Simulation summary

formula	system	method	remark	ionization potential [eV]
MoO6W	isolated sheet, biaxial in-plane strain ε = +0.8%	r²SCAN	doubtful	8.6
AlGa2Sb3Se9	sheet	r²SCAN	doubtful	5.7
GeSb2Se2Te2	isolated sheet, uniaxial strain of -1% in the sheet plane, transverse to the shortest primitive vector	rVV10	doubtful	4.5
BrGe2P	isolated sheet, biaxial in-plane strain ε = +2.4%	r²SCAN	-	5.7
Se2Sn	isolated sheet	HSE06	-	6.5
S4SnZr	isolated sheet	HSE06	-	7.2
HfSSe	isolated sheet	PBEsol+SOC	-	5.6
STe3W2	isolated sheet, biaxial in-plane strain ε = +3%	PBEsol	doubtful	5.2
PbFI	sheet	r²SCAN	-	6.9
InSbTe3	isolated sheet, biaxial in-plane strain ε = -1.5%	PBEsol	doubtful	4.7
Bi2Se2Te	isolated sheet, biaxial in-plane strain ε = -1%	HSE06@PBE	-	6.2
Al2BrP	isolated sheet	PBEsol	-	4.8
BiSbTe3	isolated sheet, uniaxial strain of +1.5% in the sheet plane, transverse to the shortest primitive vector	TPSS	-	5.2
Br2MoO2	isolated sheet, biaxial in-plane strain ε = +1%	rSCAN	-	7.4
P2S6Sn	isolated sheet, biaxial in-plane strain ε = +2%	PBE	-	6.5
BiS3Sb	isolated sheet	PBEsol	-	5.9
CdZnCl4	sheet, +3% biaxial strain in its plane	r²SCAN	-	8.4
Ga3NP2	isolated sheet	PBE	-	4.9
GeSe2Sn	isolated sheet, biaxial in-plane strain ε = +1.2%	PBEsol	doubtful: the k-points may have missed a band edge, or a crossing of bands	4.9
Sb2S3	sheet	rVV10	-	6.1
WMoTe4	sheet, +6% uniaxial strain along a shortest lattice vector, other dimensions held	HSE03	-	5.1
BiSb3Se2Te4	isolated sheet, uniaxial strain of -0.8% in the sheet plane, transverse to the shortest primitive vector	PBEsol	-	5.0
InSbSe2Te	sheet	LDA	doubtful	5.5
GaS	isolated sheet, in the unit cell of GaSe	HSE06@PBE	-	6.5